First-principles data

Task: estimate the r2SCAN result for tetragonal MgLi₂O₂ (P4₂/nmc).
Answer: net magnetic moment μ 0.00 μB per atom

Task: estimate the r2SCAN+rVV10 result for monoclinic WNa₅SbSe₈ (C2).
Answer: V/N 27.5 Å^3/atom

Q: What does r2SCAN give for monoclinic Cu₂C₃Se₂ (P2₁/m)?
A: The volumetric mass density is 4.52 g/cm^3, the energy relative to competing phases is 82 meV atom⁻¹, the cohesive energy of the solid is 5.13 eV/atom and the density of states at the Fermi energy is 0.58 per eV per atom.

Q: What does r2SCAN give for monoclinic Hf₁₂MgN₆S₁₂ (C2/m) (no spin)?
A: The volumetric mass density is 8.33 g/cm^3, the cohesive energy of the solid is 6.40 eV/atom and the density of states at the Fermi energy is 0.327 per eV per atom.

Task: estimate the r2SCAN result for a rhombohedral Rh₃Gd(11-20) slab (R-3m).
Answer: E_surf 1.95 J m-2

Task: estimate the RPBE result for orthorhombic GaIn₅Rh₃Te (Fmm2) (remark: −1.57 eV and −1.53 eV on other faces).
Answer: DFT-RPBE CO adsorption energy -1.32 eV

Q: What does r2SCAN give for monoclinic IrZr (P2₁/m)?
A: The net magnetic moment μ is 0.00 μB per atom.

Task: estimate the the study of a defect in HSE06 (with r2SCAN+rVV10's lattice and size correction) result for F on S's site in InSCl (R3m).
Answer: ionisation energy of the F donor (E_CBM − ED) from HSE06 0.76 eV, HSE06 defect acceptor level above the VBM 2.72 eV and distance of the deepest charge transition level from the closer band edge, calculated with HSE06 0.76 eV

Task: estimate the r2SCAN result for tetragonal Au₂Hf₂H (P-4m2).
Answer: volumetric mass density 15.80 g/cm^3, cohesive energy of the solid 4.97 eV/atom and density of states at the Fermi energy 0.226 per eV per atom

Q: What does r2SCAN give for the (001) surface of MnAl2GeN4 (Pmn21) (remark: may be polar)?
A: The E_surf is 2.14 J m-2.

Q: What does r2SCAN+rVV10 give for the (0001) surface of Ba5Bi3 (P63/mcm)?
A: The E_surf is 0.50 J m-2.

Task: estimate the PBEsol result for a monoclinic ordered OsSiTe₀.₅Se₀.₅(10-2) slab (P2₁).
Answer: E_surf 1.43 J m-2